Compound; Symmetry; Case; Functional; Remark; γ_surf [J m-2]
(110) Fe3Co2Ni surface; P4/mmm, no. 123; 8.1 Å thick film; DFT (PBE); -; 2.02
(100) AuCd-type MoPt surface; -; 4.5 Å thick film; PET-MAD-S 1.6 (machine-learned potential); -; 2.29
CuAl; R-3m; (11-20) surface, 5.5 Å film; DFT (PBEsol); -; 1.36
(11-20) ThPb surface; R-3m, no. 166; 5.2 Å thick film; r²SCAN+SOC; doubtful: it includes the strain energy of another functional's geometry; 0.94